First-principles data

## monoclinic WMoS₂Te₂ in Pm, no. 6, nanosheet, layer number N = 1
PET-OMAD-S (machine-learned potential) results
remark: doubtful: it includes the strain energy of another functional's geometry
E_f: -0.51 eV/atom

## rhombohedral InGaZnO₄ (indium gallium zinc oxide) in R3m, no. 160, neutral native In interstitial, 28 atoms/cell
DFT-PBE results
maximum displacement of a host atom from its unrelaxed position: 1.435 Å

## monoclinic GaB₄P₅ in Cm, no. 8, neutral P vacancy defect (site 1 of 5), 30 atoms/cell
DFT-HSE06 results
calculated largest energy gap near the Fermi level: 0.434 eV
calculated energy of the lowest unoccupied state relative to the highest occupied state: 0.000 eV

## PtAu in R-3m, (11-20) surface, 7.0 Å film
EAM (force field) results
specific surface energy: 0.89 J m-2

## Ti2HfCN2 in P3m1
MS2 results
remark: doubtful: it includes the strain energy of another functional's geometry
E_f: -1.53 eV/atom

## tetragonal HfZrGe₂O₈ in I-4, no. 82
DFT-PBE results
volume per atom: 10.7 Å^3/atom

## calcite-type AlBO₃ in R-3c, no. 167, Pb-for-Al substitution, on 1 of 8 sublattice sites
DFT-r2SCAN results
remark: doubtful: it includes the strain energy of another functional's geometry
energy of substitution: 7.83 eV

## rock-salt CaSe in Fm-3m, (001) surface, 5.9 Å film
DFT-r2SCAN results
ionization energy: 5.13 eV

## monoclinic Pb₈SeTe₇ in C2/m, no. 12, Sb-for-Pb substitution (site 2 of 4), with 12.5% antimony
revTPSS results
calculated largest energy gap near the Fermi level: 0.544 eV
calculated energy of the lowest unoccupied state relative to the highest occupied state: 0.000 eV

## MoW5 in Cmmm, (010) surface, 6.7 Å film
DFT-PBE results
specific surface energy: 3.31 J m-2

## rock-salt InP in Fm-3m, (001) surface, 13.8 Å film
DFT (LDA) results
remark: doubtful: it includes the strain energy of another functional's geometry
specific surface energy: 0.60 J m-2
lab value: InP (F-43m): surface energy = 0.86 J/m² (single crystal, (110) face, indentation bend fracture)

## FeSi-type OsSi, (001) surface plane, 4.7 Å thick film
PW91 results
remark: doubtful: it includes the strain energy of another functional's geometry
specific surface energy: 2.33 J m-2

## monoclinic Pb₂SSe in P2/m, no. 10
PET-OMat-S (machine-learned potential) results
volume per atom: 28.5 Å^3/atom

## trigonal TiWN (titanium tungsten nitride) in P3m1, no. 156
DFT-PBEsol results
D(E) averaged from about 0.4 eV below to about 0.4 eV above EF: 0.430 states/eV per atom

## cubic Ni in Fm-3m, no. 225, substitutional Fe dopant, on 1 of 27 sublattice sites
DFT-PBEsol results
energy of substitution: -0.40 eV

## monoclinic HfWO₄ (hafnium tungsten oxide) in P2₁, no. 4
DFT-PBEsol results
volume per atom: 10.8 Å^3/atom

## tetragonal Cd₂SSe in P-4m2, no. 115, neutral Se on the Cd site, 32 atoms per supercell, pure elements as reference
r2SCAN+rVV10 results
ΔEf: 3.19 eV

## trigonal NbSn₂S₆ (niobium tin sulfide) in P-3m1, no. 164
DFT-r2SCAN results
D(E) averaged from about 0.4 eV below to about 0.4 eV above EF: 0.246 states/eV per atom

## monoclinic intermetallic SrCa₅ in C2/m, no. 12, (100) surface plane, 6.5 Å thick film
DFT-PBEsol results
remark: doubtful: it includes the strain energy of another functional's geometry
specific surface energy: 0.56 J m-2

## rhombohedral intermetallic Ni₂Cu₃ in R-3m, no. 166, (10-11) surface plane, 8.6 Å thick film
PET-OMat-S (machine-learned potential) results
specific surface energy: 2.01 J m-2

## orthorhombic Ta₂O₅ (tantalum oxide) in Cmmm, no. 65, (010) surface plane, 6.6 Å thick film
DFT-PBEsol results
remark: doubtful: it includes the strain energy of another functional's geometry
specific surface energy: 0.81 J m-2

## cubic intermetallic Cu₃Pt in Pm-3m, no. 221, neutral Cu vacancy defect, 32 atoms/cell
DFT-PBEsol results
D(E) averaged from about 0.4 eV below to about 0.4 eV above EF: 0.443 states/eV per atom

## rhombohedral intermetallic IrAl₃ in R-3m, no. 166, (11-20) surface plane, 7.2 Å thick film
DFT-r2SCAN results
D(E) averaged from about 0.2 eV below to about 0.2 eV above EF: 0.480 states/eV per atom

## monoclinic PdTaNbS₆ (palladium tantalum niobium sulfide) in Cm, no. 8, nanosheet, 2L
PBE+D3(BJ) results
energy of cleavage: 0.54 J m-2